[DFT (r2SCAN)] Nb₃C in C2/m, no. 12: volume = 15.2 Å³ per atom
[DFT (r2SCAN)] Mn₅Ir₃ in P-4m2, no. 115: volume = 13.8 Å³ per atom
[DFT (r2SCAN)] ScIn₃O₃ in R3, no. 146: volume = 16.9 Å³ per atom
[DFT (PBEsol)] Co₆PdPt in Fm-3m, no. 225: volume = 11.7 Å³ per atom
[DFT (r2SCAN)] LaSn₃Si₃ in P4/nmm, no. 129: volume = 23.5 Å³ per atom
[DFT (r2SCAN)] Sr₃Nb₂CS₄ in Cmcm, no. 63: volume = 23.3 Å³ per atom
[r²SCAN+rVV10] NaCdOF in P4/mmm, no. 123: volume = 12.5 Å³ per atom
[DFT (r2SCAN)] RuSb2O6 in P42/mnm: volume = 11.7 Å³ per atom
[DFT (r2SCAN)] Hf3Fe2CuSn3 in P-62m: volume = 18.0 Å³ per atom
[DFT (r2SCAN)] GaHfN in P3m1, no. 156: volume = 14.2 Å³ per atom
[DFT (r2SCAN)] Ca2PdSi in Pmc21, no spin: volume = 24.7 Å³ per atom
[DFT (r2SCAN)] In₇Si in Fm-3m, no. 225: volume = 24.9 Å³ per atom